{"compound": "rhombohedral LiHfZrRh2CuSn2", "space_group": "R3m", "method": "DFT-HSE06", "calculated minimum vertical gap between the valence and conduction bands [eV]": 0.85}
{"compound": "triclinic Ti(NH3)2(CH4)F4·H2O", "space_group": "P1", "method": "DFT-HSE06", "calculated minimum vertical gap between the valence and conduction bands [eV]": 5.65}
{"compound": "cubic TlTaO3", "space_group": "Fd-3m", "method": "DFT-HSE06", "calculated minimum vertical gap between the valence and conduction bands [eV]": 1.99, "calculated band gap including spin-orbit coupling [eV]": 0.94}
{"compound": "trigonal PdO2", "space_group": "P-3m1", "method": "DFT-HSE06", "calculated minimum vertical gap between the valence and conduction bands [eV]": 3.03, "calculated band gap including spin-orbit coupling [eV]": 2.59}
{"compound": "monoclinic AgNiCoO4", "space_group": "P2_1", "method": "HSEsol", "calculated minimum vertical gap between the valence and conduction bands [eV]": 2.18, "ρ_calc [g/cm3]": 6.15, "decomposition energy (negative if stable) [meV atom⁻¹]": 86}
{"compound": "Cs3SrSiSe2S2I", "space_group": "P21/c", "method": "DFT-HSE06", "calculated minimum vertical gap between the valence and conduction bands [eV]": 3.82, "calculated band gap including spin-orbit coupling [eV]": 3.75}
{"compound": "tetragonal HfSiO4", "space_group": "I4_1/amd", "method": "DFT-HSE06", "calculated minimum vertical gap between the valence and conduction bands [eV]": 7.61, "calculated band gap including spin-orbit coupling [eV]": 7.24, "ρ_calc [g/cm3]": 6.94, "decomposition energy (negative if stable) [meV atom⁻¹]": -22, "lab value": "density = 6.97 g/cm³ (hafnon (zircon type)); HfSiO4 (amorphous): band gap = 6.0 eV"}
{"compound": "monoclinic Tl2Pb3O4", "space_group": "C2/c", "method": "DFT-r2SCAN", "calculated minimum vertical gap between the valence and conduction bands [eV]": 1.83}
{"compound": "monoclinic BiV3O9", "space_group": "C2/c", "method": "r2SCAN+rVV10", "calculated minimum vertical gap between the valence and conduction bands [eV]": 1.96}
{"compound": "rhombohedral Pb4TeF6", "space_group": "R-3m", "method": "DFT-HSE06", "calculated minimum vertical gap between the valence and conduction bands [eV]": 3.16}
{"compound": "monoclinic Rb2PbO3", "space_group": "C2/m", "method": "DFT-HSE06", "calculated minimum vertical gap between the valence and conduction bands [eV]": 2.22, "calculated band gap including spin-orbit coupling [eV]": 2.11}
{"compound": "orthorhombic PrWN3", "space_group": "Pna2_1", "method": "r2SCANh", "remark": "4f levels left out", "calculated minimum vertical gap between the valence and conduction bands [eV]": 1.81, "calculated band gap including spin-orbit coupling [eV]": 1.79}